At the transition-state theory on ωB97M-V//r2SCAN+rVV10 level, the reaction O-H* + Ir(acac)3 → O-Ir(acac)2* + Hacac (Ir(acac)3 = tris(acetylacetonato)iridium) at a full inhibitor layer of (dimethylamino)trimethylsilane (bound by SiMe3(NMe2) + H* → SiC3H9* + C2H7N; 2.8 per nm²), less one molecule per cell, on amorphous SiO2 with 4.1 OH per nm² (1.45 nm² cell, gas at 10 Pa) (remark: not checked against measurements; one patch of a glass that a learned potential made; the slab has a lower form; with estimated vibrations) shows a log10 of the rate constant of desorption of the gaseous product in s⁻¹ (250 °C) of 8.5.

At the transition-state theory on ωB97M-V//r2SCAN+rVV10 level, the reaction [C3H7O]* + HfCl4 → Cl* + [C3H7O]HfCl3 at a full inhibitor layer of isopropanol (bound by iPrOH + OH* → C3H7O* + H2O; 5.0 per nm²) on a-HfO2 (6.7 OH/nm²) (1.19 nm² slab cell, gas phase at 10 Pa) (remark: not checked against measurements; one patch of a glass that a learned potential made; other bonds change too; with estimated vibrations) shows a log10 of the rate constant of desorption of the gaseous product in s⁻¹ (250 °C) of 12.3.